Calculated properties

Compound  Symmetry  measured  Theory  Result
AuBa2As  P21/m, No. 11  -  r²SCAN  density 6.67 g/cm3; signed distance to the hull of all other phases (positive above) 40 meV/atom; cohesive energy per atom 3.71 eV atom⁻¹
A-type samarium sesquioxide  -  Sm2O3 (phase not stated): density = 7.11 g/cm³  r²SCAN  density 7.87 g/cm3; signed distance to the hull of all other phases (positive above) 17 meV/atom
Sc3Sb  Pm-3m  -  GGA-PBE  density 4.69 g/cm3; signed distance to the hull of all other phases (positive above) 106 meV/atom; cohesive energy per atom 4.25 eV atom⁻¹; density of states at the Fermi energy 1.14 per eV per atom
CaO2 (calcium dioxide)  I4/mmm, No. 139  density = 3.23 g/cm³  r²SCAN  density 3.33 g/cm3; signed distance to the hull of all other phases (positive above) 80 meV/atom; cohesive energy per atom 4.67 eV atom⁻¹
Rh2SF  P-6m2  -  GGA-PBE  density 6.67 g/cm3; signed distance to the hull of all other phases (positive above) 202 meV/atom; cohesive energy per atom 4.46 eV atom⁻¹; density of states at the Fermi energy 0.37 per eV per atom
ZnLi2Ge  Pmmn, No. 59  ZnLi2Ge (low-temperature β, Li2ZnSi type, P-3m1): density = 3.77 g/cm³ (X-ray density, X-ray diffraction)  r²SCAN  density 4.28 g/cm3; signed distance to the hull of all other phases (positive above) 101 meV/atom; cohesive energy per atom 2.41 eV atom⁻¹; density of states at the Fermi energy 0.19 per eV per atom
Zr2MgSiSb2  P-4m2, No. 115  -  r²SCAN  density 5.97 g/cm3; cohesive energy per atom 4.22 eV atom⁻¹; density of states at the Fermi energy 0.626 per eV per atom
CdIr5Ba4  C2/m, No. 12  -  r²SCAN  density 10.58 g/cm3; cohesive energy per atom 4.71 eV atom⁻¹; density of states at the Fermi energy 0.53 per eV per atom
Sn3TlSrK3  P-1, No. 2  -  r²SCAN  density 4.21 g/cm3; signed distance to the hull of all other phases (positive above) 43 meV/atom; cohesive energy per atom 2.42 eV atom⁻¹
Ca2EuVO6  R-3  -  r²SCAN  density 4.92 g/cm3; signed distance to the hull of all other phases (positive above) 153 meV/atom; cohesive energy per atom 5.77 eV atom⁻¹
ReCu3Nd4O12  Pmmn, No. 59  -  r²SCAN  density 6.59 g/cm3; signed distance to the hull of all other phases (positive above) 59 meV/atom; density of states at the Fermi energy 0.13 per eV per atom
BaWO4 (barium tungsten oxide)  I-42m, No. 121  BaWO4 (tetragonal, I41/a): density = 6.4 g/cm³  GGA-PBE  density 5.50 g/cm3; signed distance to the hull of all other phases (positive above) 56 meV/atom; cohesive energy per atom 6.42 eV atom⁻¹
SnLi2  Fm-3m, No. 225  -  GGA-PBE  density 3.12 g/cm3; cohesive energy per atom 2.19 eV atom⁻¹; density of states at the Fermi energy 0.67 per eV per atom
Rb4GeSe4  P42/nmc, No. 137  -  GGA-PBE  density 3.54 g/cm3; signed distance to the hull of all other phases (positive above) -16 meV/atom; cohesive energy per atom 2.92 eV atom⁻¹
FeMnRbF6  Imma, No. 74  -  r2SCAN+U  density 3.53 g/cm3; signed distance to the hull of all other phases (positive above) 6 meV/atom
Ta2WC3  P63/mmc  -  r²SCAN  density 14.89 g/cm3; signed distance to the hull of all other phases (positive above) 106 meV/atom; cohesive energy per atom 8.20 eV atom⁻¹; density of states at the Fermi energy 0.23 per eV per atom